Computed values

According to r²SCAN+rVV10, a film of rhombohedral NaTlO2 (10-14) on tetragonal BaTiO3 (110) has a work per unit area to separate the interface into two free surfaces of 0.886 J/m², a closest atomic contact across the interface of 1.86 angstrom and an interface dipole of -1.06 eV.